Calculated properties

formula	symmetry	method	result
monoclinic Ca2ZrVO6	P21/c	hybrid DFT (HSE06)	electronic dielectric constant 4.73; index of refraction (n) 2.17; Δn 0.055; sub-bandgap reflectance 0.137; high-frequency polarizability α∞ 15.7 Å³ per formula unit
hexagonal delafossite CuScO2	-	hybrid DFT (HSE06)	electronic dielectric constant 4.65; index of refraction (n) 2.16; Δn 0.175; sub-bandgap reflectance 0.134; high-frequency polarizability α∞ 6.67 Å³ per formula unit
tetragonal C4H6FN3Zn	I-42d	r2SCAN and r2SCAN+rVV10	electronic dielectric constant 2.59; lattice contribution to the static dielectric constant 1.59; index of refraction (n) 1.61; Δn 0.012; sub-bandgap reflectance 0.055; high-frequency polarizability α∞ 11.8 Å³ per formula unit
Hf2(PO4)2(SO4)	Cc	hybrid DFT (HSE06)	electronic dielectric constant 2.59; index of refraction (n) 1.61; Δn 0.022; sub-bandgap reflectance 0.054; high-frequency polarizability α∞ 21.3 Å³ per formula unit
monoclinic Sr5N2Se2	C2/m	hybrid DFT (HSE06)	electronic dielectric constant 5.10; index of refraction (n) 2.26; Δn 0.042; sub-bandgap reflectance 0.149; high-frequency polarizability α∞ 32.3 Å³ per formula unit
trigonal Li2BaMnV2O8	P-3	hybrid DFT (HSE06)	electronic dielectric constant 3.69; index of refraction (n) 1.92; Δn 0.053; sub-bandgap reflectance 0.100; high-frequency polarizability α∞ 19.7 Å³ per formula unit
K2(OH)Br	P21/m	DFT (r2SCAN)	electronic dielectric constant 2.40; lattice contribution to the static dielectric constant 3.27; index of refraction (n) 1.55; Δn 0.014; sub-bandgap reflectance 0.046; high-frequency polarizability α∞ 8.70 Å³ per formula unit
inverse spinel CuFe2O4	Imma	hybrid DFT (HSE06)	electronic dielectric constant 5.45; index of refraction (n) 2.34; Δn 0.155; sub-bandgap reflectance 0.160; high-frequency polarizability α∞ 10.6 Å³ per formula unit